{"formula": "IrPtNi2Al4", "sg": "No. 107", "xc": "SCAN", "density of states within about 0.2 eV of the Fermi energy [states/eV per atom]": 0.431}
{"formula": "HfNbMoS6", "sg": "No. 146", "xc": "DFT-LDA", "remark": "not the ground state", "density of states within about 0.2 eV of the Fermi energy [states/eV per atom]": 0.542, "largest local magnetic moment (spin contribution) [μB]": 0.000}
{"formula": "Cr5W4", "sg": "P-3m1", "case": "on the lattice of V5W4", "xc": "DFT (PBEsol)", "density of states within about 0.2 eV of the Fermi energy [states/eV per atom]": 0.684}
{"formula": "Hg2Cu2S3Te", "sg": "Cm", "xc": "DFT (PBEsol)", "density of states within about 0.2 eV of the Fermi energy [states/eV per atom]": 0.525}
{"formula": "BaRu2Ge2", "sg": "No. 70", "case": "+3% biaxial strain in the (010) plane", "xc": "vdW-DF-cx", "density of states within about 0.2 eV of the Fermi energy [states/eV per atom]": 0.298}
{"formula": "CmSe2", "sg": "No. 129", "xc": "PBEsol+SOC", "density of states within about 0.2 eV of the Fermi energy [states/eV per atom]": 0.211, "largest local magnetic moment (spin contribution) [μB]": 6.420, "magnitude of the largest atomic orbital magnetic moment [μB]": 0.113}
{"formula": "Sb2InSn", "sg": "P4/mmm", "case": "-3% biaxial strain in the (001) plane", "xc": "DFT (PBEsol)", "remark": "doubtful: the k-mesh, or the interpolation on it, may be too coarse", "density of states within about 0.2 eV of the Fermi energy [states/eV per atom]": 0.470, "mean magnitude of the group velocity on the Fermi surface [10⁵ m/s]": 9.456}
{"formula": "MoNi3Ag4", "sg": "R3m", "case": "on the lattice of CoNi3Ag4", "xc": "DFT (PBEsol)", "density of states within about 0.2 eV of the Fermi energy [states/eV per atom]": 0.930, "spin polarisation in the vicinity of the Fermi level [%]": -28.95, "largest local magnetic moment (spin contribution) [μB]": 0.511}
{"formula": "BeSe2", "sg": "No. 194", "case": "at 2 GPa", "xc": "HSE06 hybrid DFT", "density of states within about 0.2 eV of the Fermi energy [states/eV per atom]": 0.069, "H − H(Pnnm) [meV atom⁻¹]": 98.21}
{"formula": "Ti4NiAg", "sg": "No. 123", "case": "-1% biaxial strain in the (110) plane", "xc": "HSEsol", "density of states within about 0.2 eV of the Fermi energy [states/eV per atom]": 0.464, "E(ε) − E(0) [meV atom⁻¹]": 1.972, "direction-averaged in-plane stress σip (positive for tension) [GPa]": -2.000}
{"formula": "Ga2Bi2Se5", "sg": "No. 164", "xc": "r2SCAN meta-GGA", "density of states within about 0.2 eV of the Fermi energy [states/eV per atom]": 0.177}
{"formula": "Ti3MoCu2", "sg": "No. 164", "case": "on the lattice of Ti3MoAl2", "xc": "r2SCAN meta-GGA", "density of states within about 0.2 eV of the Fermi energy [states/eV per atom]": 1.184}
{"formula": "TaAg", "sg": "No. 123", "xc": "OFR2", "density of states within about 0.2 eV of the Fermi energy [states/eV per atom]": 0.906, "mean magnitude of the group velocity on the Fermi surface [10⁵ m/s]": 5.475}
{"formula": "TiRh3", "sg": "No. 221", "case": "+3.6% biaxial strain in the (110) plane, other dimensions held", "xc": "r2SCAN meta-GGA", "remark": "doubtful: the k-mesh, or the interpolation on it, may be too coarse", "density of states within about 0.2 eV of the Fermi energy [states/eV per atom]": 0.973}
{"formula": "ScNiAl2", "sg": "No. 63", "xc": "DFT (PBEsol)", "density of states within about 0.2 eV of the Fermi energy [states/eV per atom]": 0.446}
{"formula": "BaMnAs", "sg": "P4/nmm", "xc": "rev-vdW-DF2+SOC", "density of states within about 0.2 eV of the Fermi energy [states/eV per atom]": 0.671, "largest local magnetic moment (spin contribution) [μB]": 1.929, "magnitude of the largest atomic orbital magnetic moment [μB]": 0.028}
{"formula": "Hf3SSeTe4", "sg": "No. 156", "case": "+1.6% biaxial strain in the (0001) plane, other dimensions held", "xc": "rev-vdW-DF2", "density of states within about 0.2 eV of the Fermi energy [states/eV per atom]": 0.214, "E(ε) − E(0) [meV atom⁻¹]": 3.850, "direction-averaged in-plane stress σip (positive for tension) [GPa]": 1.427}
{"formula": "Heusler FeCo2Ga", "case": "at 6 GPa", "xc": "LAK", "density of states within about 0.2 eV of the Fermi energy [states/eV per atom]": 0.627, "mean magnitude of the group velocity on the Fermi surface [10⁵ m/s]": 3.642, "spin polarisation in the vicinity of the Fermi level [%]": -48.89, "largest local magnetic moment (spin contribution) [μB]": 3.016}
{"formula": "Co4Ag3", "sg": "No. 166", "case": "+0.75% uniaxial strain along [11-20]", "xc": "DFT (PBEsol)", "density of states within about 0.2 eV of the Fermi energy [states/eV per atom]": 0.638, "spin polarisation in the vicinity of the Fermi level [%]": -52.94, "largest local magnetic moment (spin contribution) [μB]": 1.750, "E(ε) − E(0) [meV atom⁻¹]": 0.461, "uniaxial stress σ (positive in tension) [GPa]": 1.458}
{"formula": "PtS2", "sg": "No. 58", "case": "on the lattice of NiS2", "xc": "r2SCAN meta-GGA", "density of states within about 0.2 eV of the Fermi energy [states/eV per atom]": 0.575}
{"formula": "Ru3Ga2B2", "sg": "Cmmm", "case": "+3.6% uniaxial strain along [001]", "xc": "DFT (PBEsol)", "density of states within about 0.2 eV of the Fermi energy [states/eV per atom]": 0.537, "E(ε) − E(0) [meV atom⁻¹]": 9.980, "uniaxial stress σ (positive in tension) [GPa]": 5.481}
{"formula": "Gd2MoO2", "sg": "No. 139", "xc": "r2SCAN-L", "density of states within about 0.2 eV of the Fermi energy [states/eV per atom]": 0.394, "spin polarisation in the vicinity of the Fermi level [%]": -62.17, "largest local magnetic moment (spin contribution) [μB]": 6.757}
{"formula": "Nb4CN3", "sg": "No. 65", "xc": "revTPSS", "density of states within about 0.2 eV of the Fermi energy [states/eV per atom]": 0.385}
{"formula": "Al4N2AsSb", "sg": "Pmm2", "case": "-2% biaxial strain in the (100) plane", "xc": "r2SCAN meta-GGA", "density of states within about 0.2 eV of the Fermi energy [states/eV per atom]": 0.231}
{"formula": "Ba3BiAs4", "sg": "No. 71", "xc": "BEEF-vdW", "remark": "doubtful", "density of states within about 0.2 eV of the Fermi energy [states/eV per atom]": 0.364}
{"formula": "Ge3SiC2", "sg": "No. 44", "case": "at 5 GPa", "xc": "r2SCAN meta-GGA", "density of states within about 0.2 eV of the Fermi energy [states/eV per atom]": 0.221}
{"formula": "NiAs-type PtSn", "xc": "MS0", "density of states within about 0.2 eV of the Fermi energy [states/eV per atom]": 0.336, "mean magnitude of the group velocity on the Fermi surface [10⁵ m/s]": 10.47}
{"formula": "CoPtNiSi3", "sg": "Pmm2", "case": "-3.6% uniaxial strain along [100], other dimensions held", "xc": "MVS", "density of states within about 0.2 eV of the Fermi energy [states/eV per atom]": 0.507}
{"formula": "Ti3Ag2Al", "sg": "No. 123", "xc": "r2SCAN meta-GGA", "density of states within about 0.2 eV of the Fermi energy [states/eV per atom]": 1.088, "Voigt–Reuss–Hill shear modulus [GPa]": 45.71, "Young's modulus (Voigt–Reuss–Hill average) [GPa]": 121.8, "second-order elastic constant C11 [GPa]": 152.6, "second-order elastic constant C12 [GPa]": 111.0, "second-order elastic constant C13 [GPa]": 98.03}
{"formula": "MoPd2", "sg": "No. 71", "xc": "r2SCAN-L", "density of states within about 0.2 eV of the Fermi energy [states/eV per atom]": 0.707, "mean magnitude of the group velocity on the Fermi surface [10⁵ m/s]": 4.499}
{"formula": "ZnTeSe2", "sg": "No. 12", "xc": "rev-vdW-DF2", "density of states within about 0.2 eV of the Fermi energy [states/eV per atom]": 0.158, "mean magnitude of the group velocity on the Fermi surface [10⁵ m/s]": 4.039, "Voigt–Reuss–Hill shear modulus [GPa]": 24.60, "Young's modulus (Voigt–Reuss–Hill average) [GPa]": 62.72, "ν (Hill average)": 0.275}
{"formula": "Co2Pt2PdNi", "sg": "No. 99", "case": "+1.5% biaxial strain in the (001) plane, other dimensions held", "xc": "r2SCAN meta-GGA", "density of states within about 0.2 eV of the Fermi energy [states/eV per atom]": 0.960, "spin polarisation in the vicinity of the Fermi level [%]": -70.79, "largest local magnetic moment (spin contribution) [μB]": 2.245}